| Compound | Symmetry | Functional | Electronic permittivity by r2SCAN |
|---|---|---|---|
| Cs2BeTiO4 | F-43m | r²SCAN | 3.54 |